Calculated properties

PET-OMAD-S (machine-learned potential) run on Ga3As3Te4Se2 (space group P-1) finished: E_form = -0.10 eV per atom
PBEsol run on La6Cu3Ni (space group Amm2), +1% uniaxial strain along [010], other dimensions held finished: strain-induced change in total energy = 0.637 meV atom⁻¹, tension-positive uniaxial stress = 0.747 GPa